DFT results

Formula  System  Method  Remark  Result
O_i point defect near the interface of a-HfO₂ on a-InGaZn₄O₇  0.5 Å into the amorphous InGaZn4O7 from interface 1, bonded to 2 O at charge +2, bonded to 2 Hf + 1 Zn at charge -2  hybrid DFT (HSE06)  one site in one model; its depth differs with its charge  total spin magnetization in charge state +1 1 μB; d_min of the O atom (bond to O, q = +1) 1.432 Å; IAO charge of the O atom, charge state +1 -0.49 e; highest Hirshfeld atomic spin density, on O, q = +1 0.61 μB
interstitial Fe near the interface of SiO2 on Si(001) (model 2)  1.5 Å into the Si from interface 1, bonded to 4 O at charge +2, bonded to 6 Si at charge -2  hybrid DFT (HSE06)  one site in one model; the defect moves or rebonds away from this site; a charge may be bound only by the small cell  total spin magnetization in charge state +1 3 μB; Fe–O bond length, the shortest bond of the Fe atom, in charge state +1 2.021 Å; IAO charge of the Fe atom, charge state +1 0.83 e; highest Hirshfeld atomic spin density, on Fe, q = +1 3.05 μB